Within r2SCAN+rVV10 with HSE06 band edges, Pnma BiF3(100) on F-43m InP(111)A, fit 2 is found to have a valence offset (film less substrate) of -3.41 eV.

pyrochlore La2Zr2O7(110) covered by cubic Si(110) was studied in r2SCAN+rVV10 with HSE06 band edges, where its valence offset (film less substrate) equals 3.33 eV and its conduction offset (film less substrate) equals -1.10 eV.

Fm-3m Al(100) on Fm-3m MgO(100) was studied in r2SCAN+rVV10 (remark: this method failed a lab check: work of separation), where its work of separation equals 0.549 J/m².

cubic LaAlO3(110) covered by cubic SrTiO3(110) was studied in r2SCAN+rVV10 with HSE06 band edges, where its valence offset (film less substrate) equals 0.0297 eV and its conduction offset (film less substrate) equals -1.50 eV. In the lab, the interface of SrTiO3 with LaAlO3 shows a valence band offset of 0.15 eV (LaAlO3's edge is the higher).

Within r2SCAN+rVV10, a film of cubic Ba3SnO(100) on monoclinic CuAl(001), coincidence cell 4 is found to have a work of separation of 1.78 J/m², a shortest distance across of 2.55 Å and a contact potential of -1.44 eV.

a film of orthorhombic Ta3N5(001) on cubic LaAlO3(110) was studied in r2SCAN+rVV10, where its work of separation equals 1.58 J/m², its shortest distance across equals 2.03 Å and its interface dipole equals 0.488 eV.

Within r²SCAN, Ga/BeTe(110) is found to have an interface energy of 0.553 J/m².

a film of rhombohedral KSmS2(10-14) on tetragonal Cu2HgSiTe4(110) was studied in r2SCAN+rVV10, where its work of separation equals 0.460 J/m², its shortest distance across equals 2.21 Å and its interface dipole equals -1.15 eV.